Al1 N1, Zn substitutional on Al adjacent to a Ge substitutional on Al, charge +1, spin 1/2, about C1 symmetry, nucleus: Al with 4 N at 1.87 to 1.90 Å, 1.9 Å from the atom with the most spin, the higher in isotropic coupling's size of 2 such by HSE06 (remark: the isotropic part lacks core polarization) → principal ²⁷Al hyperfine value (smallest in size) -22.2 MHz, principal ²⁷Al hyperfine value (middle in size) -24.8 MHz, principal ²⁷Al hyperfine value (largest in size) -25.5 MHz
sapphire (Al2O3), La substitutional on Al adjacent to a Hf substitutional on Al, charge 0, spin 1/2, about C3 symmetry, nucleus: Al with 6 O at 1.84 to 2.01 Å, 3.57 Å from the atom with the most spin, mean of 3 alike by HSE06 (remark: the isotropic part lacks core polarization) → principal ²⁷Al hyperfine value (smallest in size) 2.39 MHz, principal ²⁷Al hyperfine value (middle in size) 2.47 MHz, principal ²⁷Al hyperfine value (largest in size) 3.89 MHz